Simulation summary

We ran HSE on CdAs2 (I4122) and found that its calculated smallest direct gap is 1.502 eV.